HSE06 gives Co_W (6-fold site) in W₂As₃ (C2/m) (on 1 of 12 sublattice sites) (remark: doubtful: it includes the strain energy of another functional's geometry) a substitution energy of 0.83 eV.

PET-OMat-S (machine-learned potential) gives Ba_Rb in Rb₂LiAlH₆ (Fm-3m) (on 1 of 8 sublattice sites) a substitution energy of -0.91 eV.

r2SCAN+rVV10 predicts that Pb substituting for Ga in MgLaPd2Ga (I-4m2) (1 in 5) has a substitution energy of 0.54 eV.

PBEsol gives Pb_Si in La₂PdSi₃ (P6/mmm) (on 1 of 12 sublattice sites) a DOS within ~0.4 eV of E_F of 0.448 states/eV per atom.

HSE06+D3(BJ) predicts that Hf₄TiS₄Se₆ (P3m1) has a computed largest gap near E_F of 0.563 eV and a computed highest occupied to lowest unoccupied eigenvalue gap of 0.563 eV.

PET-MAD-S 1.6 (machine-learned potential) gives Mg₂Pt₄AlGa₃ (Fmm2) an E_form of -0.79 eV per atom.

r²SCAN predicts that In2Au6SnSb (Pmm2) has a DOS within ~0.4 eV of E_F of 0.359 states/eV per atom.

vdW-DF2 predicts that ScCu₅Ga₇ (C2) has a DOS within ~0.4 eV of E_F of 0.285 states/eV per atom.

PBEsol gives Y2NiF8 (C2/m) a magnetic moment of 0.18 μB/atom.

HSE06 gives Mg₄Au₆InHg (P2/m) an E_form of -0.44 eV per atom.

r²SCAN gives ScTiP (P4/nmm) a DOS within ~0.2 eV of E_F of 0.857 states/eV per atom.

r²SCAN predicts that Hf₄BiAsP₂ (P-6m2) has an E_form of -1.13 eV per atom.